First-principles data

| crystal | space group | functional | result |
|---|---|---|---|
| Mg3ZrNi4 | No. 123 | DFT (r2SCAN) | partial DOS of Zr 4d states at EF per eV and Zr atom 0.59; partial DOS of Ni 3d states at EF per eV and Ni atom 0.37 |
| Nb2Fe3Ge | No. 194 | DFT (r2SCAN) | partial DOS of Nb 4d states at EF per eV and Nb atom 1.16; partial DOS of Fe 3d states at EF per eV and Fe atom 0.65; partial DOS of Ge 4s states at EF per eV and Ge atom 0.016; partial DOS of Ge 4p states at EF per eV and Ge atom 0.15 |